Simulation summary

According to rev-vdW-DF2//r²SCAN+rVV10, the reaction Hf(NMe2)4 → HfC8H24N4(H)* (in which the surface's O-H bond parts, with what it took from the surface in brackets; Hf(NMe2)4 = tetrakis(dimethylamido)hafnium) at a full inhibitor layer of (diethylamino)trimethylsilane (bound by SiMe3(NEt2) + H* → SiC3H9* + C4H11N; 2.5 per nm²) on amorphous HfO2 with 6.7 OH per 100 Å² of surface (simulation cell cross-section 1.19 nm²) (remark: not checked against measurements; a product has no bond to the surface, and might desorb; one patch of a glass that a learned potential made) has a reaction energy from the separated reactants to the adsorbed products of -0.60 eV.